First-principles data

rev-vdW-DF2 gives Li substituting for Mn in MnAl12 in Im-3 (1 in 4) a density of states within about 0.4 eV of the Fermi level of 0.356 states/eV per atom.

HSE06 predicts that the HfTiV2O8(010) surface in Cmmm, #65 (9.9 Å film) has an ionization energy of 6.33 eV.

PBEsol gives the Sr2Ga2Ge(001) surface in C2/m, #12 (10.5 Å film) a surface energy of 0.70 J/m2.

HISS gives the CoPt2Ni(11-20) surface in R-3m, #166 (4.0 Å film) a work function of 4.60 eV.

PBEsol gives a neutral missing Ge atom (site 11 of 11) in Sn5Ge11 in P1, #1 (48-atom cell, Ge-rich) a defect formation energy of 0.60 eV.

rVV10 predicts that a free-standing 2D crystal of Ti2SbTe2 in R-3m, #166 (3 layers) has a work function of 4.90 eV.

HSE06+D3(BJ) gives a neutral missing Ta atom (site 1 of 2) in Ta2Sn3SSe9 in P3m1, #156 (45-atom cell) a density of states within about 0.4 eV of the Fermi level of 0.203 states/eV per atom.

r²SCAN gives Sr replacing In in chalcopyrite copper indium sulfide (1 in 8) a lattice constant a of 5.538 Å, a lattice constant c of 11.32 Å, a mean distance from the doped site to its 4 nearest neighbours of 2.778 Å and a change in volume per atom of 2.310 %.

LDA gives the chromium nitride(11-20) surface in P6_3/mmc, #194 (6.6 Å film) (remark: doubtful) a work function of 4.58 eV.

r²SCAN predicts that BaZn2Sb2 in P4/nmm, #129 has a volume of 26.6 Å³/atom.

TM gives a neutral missing Zr atom in ZrNi5Al4 in P4/mmm, #123 (40-atom cell) a density of states within about 0.4 eV of the Fermi level of 0.535 states/eV per atom.

rVV10 predicts that Pd replacing Ru (site 2 of 3) in Ru5NiAl6 in P4/mmm, #123 (1 in 20) has a density of states within about 0.4 eV of the Fermi level of 0.610 states/eV per atom.

EAM (force field) predicts that the Ag5Al(10-10) surface in P-3m1, #164 (10.0 Å film) has a surface energy of 1.06 J/m2.

r2SCAN+D3(BJ) predicts that the BaIrSbO6(11-20) surface in P312, #149 (8.0 Å film) has a largest spin moment on one atom of 0.484 μB.

HISS gives the (001) surface of LaRhIn2 in Cmcm (7.9 Å film) a density of states within about 0.2 eV of the Fermi level of 0.507 states/eV per atom.

PBEsol predicts that Na2LaTcN4 in C2, #5 (remark: doubtful) has a lattice constant b of 9.525 Å.

B3LYP gives Ga4Se3S in P-6m2 a calculated widest gap near the Fermi level of 2.038 eV and a calculated gap between filled and empty levels of 2.038 eV.

r2SCAN+SOC gives a neutral missing Ta atom in Ti3TaC in C2/m, #12 (30-atom cell) a density of states within about 0.4 eV of the Fermi level of 0.922 states/eV per atom.

PBEsol predicts that the BaAgSbSe3(010) surface in P2_1/m, #11 (6.3 Å film) has a calculated band gap of 0.79 eV.

r²SCAN predicts that a slab cut parallel to the (110) plane of Sc2RuSn (about 9 Å thick (on the ordered crystal's own axes), with Ni for the outermost Ru) has a work function of 3.76 eV.

vdW-DF2 gives the (110) surface of Rh8Al in I4/mmm (22.7 Å film) a density of states within about 0.2 eV of the Fermi level of 1.506 states/eV per atom.

HSE06 gives Ta substituting for Nb (site 2 of 2) in Ti2Si3Nb2C7 in Cm (1 in 6) a density of states within about 0.4 eV of the Fermi level of 0.196 states/eV per atom.

MS0 predicts that Sn replacing Al (site 1 of 2) in MgZr12Al3 in P4/mmm, #123 (1 in 6) has a density of states within about 0.4 eV of the Fermi level of 0.899 states/eV per atom.

TM predicts that the W6Ag(10-11) surface in R-3, #148 (7.8 Å film) (remark: doubtful: it includes the strain energy of another functional's geometry) has a surface energy of 3.67 J/m2.

r²SCAN predicts that a neutral missing S atom (site 2 of 6) in TaWS3Se in Pm, #6 (24-atom cell) has a density of states within about 0.4 eV of the Fermi level of 0.325 states/eV per atom.

PBE0 gives As substituting for Te (next to 4 Hg) in Mg3Hg2ZnTe6 in P3m1 (1 in 18) a calculated gap between filled and empty levels of 0.000 eV.

r2SCAN+SOC gives Si substituting for Ge in Hf3Ti2Ge3 in P63/mcm (1 in 12) a density of states within about 0.4 eV of the Fermi level of 0.524 states/eV per atom.

HSE06 gives Mg5CdHg2Se8 in Cm a mean distance from Cd to its 4 nearest neighbours of 2.658 Å and a mean distance from Mg to its 4 nearest neighbours of 2.588 Å.

HSE06 predicts that Ga replacing Au (site 3 of 3) in Au5Ag in P-6m2, #187 (2.22% Ga) has a density of states within about 0.4 eV of the Fermi level of 0.245 states/eV per atom.

PBEsol predicts that the SrRuPF(100) surface in P4/nmm, #129 (4.0 Å film) (remark: doubtful: the gap is so narrow that the bands may be crossed or inverted) has a calculated band gap of 0.08 eV.

HSE06 predicts that the V3PtN(100) surface in C2/m, #12 (13.2 Å film) has a calculated band gap of 0.00 eV.

PBEsol predicts that the Rb3OI(11-20) surface in P6_3/mmc, #194 (11.6 Å film) has a surface energy of 0.12 J/m2.